Calculated properties

crystal	symmetry	method	magnetic moment per atom [Bohr magnetons per atom]
KRhBi	P4/nmm	DFT-r2SCAN	0.00